Compound & Space group & Functional & Result \\
\hline
HfAuSi & Cmcm & DFT (r2SCAN) & electric field gradient Vzz at Hf 5.37 ×10²¹ V/m²; electric field gradient Vzz at Au -5.82 ×10²¹ V/m²; η of the EFG at Au 0.89 \\
Ba1 Ca1 Pd1 Sr2 & P4/mmm, #123 & DFT (r2SCAN) & electric field gradient Vzz at Pd -0.79 ×10²¹ V/m²; η of the EFG at Pd 0.00; magnitude of the Pd quadrupole coupling constant 12.6 MHz; highest-frequency Pd NQR line 3.77 MHz \\
Al1 Au1 Yb1 & Pnma, #62 & DFT (r2SCAN) & electric field gradient Vzz at Au 20.1 ×10²¹ V/m²; η of the EFG at Au 0.54; magnitude of the Au quadrupole coupling constant 266 MHz; highest-frequency Au NQR line 139 MHz \\
Ir1 Ni3 Te8 & C2/m, #12 & r²SCAN+rVV10 & electric field gradient Vzz at Ir 9.36 ×10²¹ V/m²; η of the EFG at Ir 0.19; magnitude of the Ir quadrupole coupling constant 185 MHz; highest-frequency Ir NQR line 92.9 MHz \\
Ir1 Sc3 Zn2 & Cmmm, #65 & DFT (r2SCAN) & electric field gradient Vzz at Ir 7.16 ×10²¹ V/m²; η of the EFG at Ir 0.77; magnitude of the Ir quadrupole coupling constant 141 MHz; highest-frequency Ir NQR line 77.4 MHz \\
Au1 La3 Rh1 & Cmcm, #63 & DFT (r2SCAN) & electric field gradient Vzz at Au -21.3 ×10²¹ V/m²; η of the EFG at Au 0.39; magnitude of the Au quadrupole coupling constant 282 MHz; highest-frequency Au NQR line 145 MHz \\
Cu1 Pt1 Ru1 Ti1 & Pmmm, #47 & DFT (r2SCAN) & electric field gradient Vzz at Pt 16.7 ×10²¹ V/m²; η of the EFG at Pt 0.13 \\
Al3 Au1 La2 Pd4 & P-4m2, #115 & DFT (r2SCAN) & electric field gradient Vzz at Au 6.47 ×10²¹ V/m²; η of the EFG at Au 0.00 \\
Ba1 Bi2 Pt1 Rh1 & P21/m, #11 & r²SCAN+rVV10 & electric field gradient Vzz at Pt 2.91 ×10²¹ V/m²; η of the EFG at Pt 0.23 \\
As2 Ir1 La1 & Cmcm, #63 & DFT (r2SCAN) & electric field gradient Vzz at Ir -11.4 ×10²¹ V/m²; η of the EFG at Ir 0.71 \\
Na1 Pb2 Pt1 & Cmcm, #63 & DFT (r2SCAN) & electric field gradient Vzz at Pt 8.22 ×10²¹ V/m²; η of the EFG at Pt 0.18 \\
Hg1 Pb1 Rb2 & Cmcm, #63 & DFT (r2SCAN) & electric field gradient Vzz at Hg -54.5 ×10²¹ V/m²; η of the EFG at Hg 0.35 \\
Au1 Ga3 Ge4 Sr2 & P-4m2, #115 & DFT (r2SCAN) & electric field gradient Vzz at Au -7.45 ×10²¹ V/m²; η of the EFG at Au 0.00 \\
Al2 La1 Y2 & P4/mbm, #127 & DFT (r2SCAN) & electric field gradient Vzz at Al 2.97 ×10²¹ V/m²; η of the EFG at Al 0.15; magnitude of the Al quadrupole coupling constant 10.5 MHz; highest-frequency Al NQR line 3.14 MHz \\
Au6Zn8Ga & R-3 & DFT (r2SCAN) & electric field gradient Vzz at Au -7.35 ×10²¹ V/m²; η of the EFG at Au 0.30; magnitude of the Au quadrupole coupling constant 97.2 MHz; highest-frequency Au NQR line 49.3 MHz \\
Au1 Cu1 Ga2 Te4 & I-42m, #121 & r²SCAN+rVV10 & electric field gradient Vzz at Au -1.31 ×10²¹ V/m²; η of the EFG at Au 0.00 \\